Computed values

PtSi(011) surface reaction cyclo[CH$_{2}$CH$_{2}$CH$_{2}$CH$_{2}$CH]* → cyclo[CH$_{2}$CH$_{2}$CH$_{2}$CHCH]* + H* (silicon termination, unit cell with b < a < c) by harmonic transition-state theory on r2SCAN+rVV10//rev-vdW-DF2 (remark: the same calculation in rev-vdW-DF2 missed its lab check on barriers) => log10 of the forward rate constant in s⁻¹ (200 °C) 1.2, log10 of the forward rate constant in s⁻¹ (300 °C) 3.3, log10 of the forward rate constant in s⁻¹ (400 °C) 4.7, log10 of the backward rate constant in s⁻¹ (300 °C, per site at unit coverages) -0.5
amorphous Ta$_{2}$O$_{5}$ with 4.7×10¹⁴ OH/cm², reaction O-H* + MoOCl4 → O-MoOCl3* + HCl, 1.27 nm² surface unit cell by optB88-vdW//r2SCAN+rVV10 (remark: not checked against measurements; one patch of a glass that a learned potential made; other bonds change too; the slab has a lower form) => reaction energy (from the separated reactants to the adsorbed products) -1.93 eV, reaction energy (from the separated reactants to the separated products) -1.44 eV, desorption energy of the gaseous product 0.50 eV
aqueous Si-O scission with HF as the etching species (Si(OSiH$_{3}$)F$_{2}$-OSiH$_{3}$ cluster for SiO$_{2}$), plus 4 explicit H2O, etchant conc. 1 M, proceeding associatively by ωB97M-V/SMD//B3LYP-D4 (remark: this method missed its lab check) => gas-phase electronic part of the Gibbs energy barrier at 25 °C 38.0 kJ/mol, continuum solvation part of the Gibbs energy barrier at 25 °C -67.3 kJ/mol, zero-point part of the Gibbs energy barrier at 25 °C 9.8 kJ/mol, thermal enthalpy part of the Gibbs energy barrier at 25 °C -3.2 kJ/mol, entropic (-TΔS) part of the Gibbs energy barrier at 25 °C 65.0 kJ/mol
Cu(111) + adatom, reaction Cu(tfac)* + Htfac(g) → Cu(tfac)2* + 0.5 H2(g) (tfac = trifluoroacetylacetonate) at the added Cu atom (originally bonded to 3 Cu), surface unit cell of 1.37 nm² by RPBE//r2SCAN+rVV10 (remark: not checked against measurements; a state may be metastable; crowded by its periodic images) => reaction energy of the ligand's uptake 1.89 eV
pristine NiSi(010) in the Pnma setting with b as the smallest lattice parameter, O atom (in OS; bonded to S, and to Si of the surface) of reacted SOCl2 (split into OS (on Ni and Si) and 2 × Cl (on Si)), surface coverage 0.89 nm⁻² by PBEsol ΔSCF on r2SCAN+rVV10 geometries (remark: its lab check passed, but had no case like this; the thin slab distorts; the surface is metastable, as it has a lower form; other products may be lower) => core-level O 1s binding energy (from the Fermi level, calibrated to one measured line) 531.06 eV
interstitial H in amorphous In-Ga-Zn oxide (In:Ga:Zn = 1:4:1) by r2SCAN (remark: a learned potential made the glass; probably too shallow; leaves out levels buried in the valence band) => standard deviation over sites of the filled Kohn-Sham level of H (charge -1) 0.23 eV
fluorosilicate glass (SiOF) with 7% F (modelled as Si36F8O68), reaction Si-F + HF → Si-F + HF of one molecule with one Si-F bond, at one 1.58 Å bond picked as typical, with the attacked Si bonded to F at 1.58, O at 1.60, O at 1.60 and O at 1.61 Å, and the leaving F to 1 Si, with the molecule beside it, before it reacts by r2SCAN+rVV10 (remark: the glass is a bond-switching model) => distance from the attacked Si to the leaving F 1.61 Å, distance from the attacked Si to the molecule's F 3.33 Å, distance from the molecule's F to the transferred H 0.94 Å, distance from the leaving F to the transferred H 1.76 Å
model SiOCH: methylated a-SiO$_{2}$, 2.8 Si-CH$_{3}$ nm⁻², 1.4 OH nm⁻², reaction O-H* + SiH3Cl → O-SiH3* + HCl, 1.45 nm² surface unit cell by ωB97M-V//r2SCAN+rVV10 (remark: r2SCAN+rVV10 missed its lab check on barriers; one patch of a glass that a learned potential made; the slab may have a lower form) => activation barrier (from the adsorbed state) 1.05 eV, transition-state energy (relative to the separated reactants) 0.58 eV
pre-reaction complex for the gas-phase reaction CH$_{3}$CH$_{2}$SH + Si(O)(OSiH$_{3}$)$_{2}$ → Si(OH)(OSiH$_{3}$)$_{2}$(SCH$_{2}$CH$_{3}$), singlet; second reactant: a molecular model of a silanone, which is an Si=O; surface modeled: silica by PBE0-D3(BJ)//ωB97X-D3(BJ) (remark: not checked against measurements) => enthalpy at 298 K relative to the separated reactants -94.1 kJ/mol
dissociation of gas-phase AlClBr⁺ into AlBr⁺ and Cl by ωB97M-V//ωB97X-D3(BJ) (remark: not checked against measurements) => dissociation energy at 0 K 4.36 eV
m-HfO$_{2}$, C-for-O substitution (C$_{\mathrm{O}}$), 3-fold Hf-coordinated O site, mean distance 2.08 Å, total magnetic moment 1 μB for q = +1 and 0 μB for q = 0, metastable configuration for q = 0 by HISS (remark: it has rearranged away from the named sites; one charge is never the lowest (negative U); the carrier changes its orbital on the way; the host also self-traps holes; from an extrapolated curve; such barriers missed their lab check, and real ones can be far lower) => classical capture barrier from the configuration-coordinate curves (hole capture at charge 0) 1.87 eV
RP-phase Sr$_{3}$Ti$_{2}$O$_{7}$ with 1 Ba_Sr per 2 f.u., stress-free, space group Cmmm, the ideal Ruddlesden-Popper cell's axes a ≤ b by LDA (remark: the same calculation in PBEsol on the r2SCAN+rVV10 structure missed its lab check) => optical permittivity along a 5.61, optical permittivity along b 5.61, optical permittivity along c 5.32